DFT results

Formula	Space group	System	Functional	Result
Mo15Si2Sb10	Cm, #8	close pair	r2SCAN meta-GGA	cell parameter a 14.14 Å; unit cell dimension b 10.14 Å; lattice parameter c 9.986 Å; minimum distance between the two silicon atoms 3.323 Å
SiSn	Imm2, #44	neutral Si vacancy (site 4 of 5), 30-atom cell	HSE06 hybrid DFT	calculated E_gap (HOMO-LUMO) 0.000 eV